First-principles data

RPBE run on niobium phosphide (NbP) [I4_1md, #109], (1 1 0) surface plane, slab thickness = 5.9 Å finished: vacuum work function = 3.45 eV
DFT-r2SCAN run on fluorite-type nickel disilicide(1 1 1), slab thickness = 12.6 Å finished: vacuum work function = 4.69 eV [experiment: NiSi2 (Fm-3m): work function = 5.03 eV]
DFT-PBEsol run on B2ScV(1 0 0) [Pmn2_1, #31], slab thickness = 9.2 Å finished: vacuum work function = 3.61 eV
DFT-PBE run on PtNiGeSi [Pmn21], (100) surface, 3.5 Å film finished: vacuum work function = 4.81 eV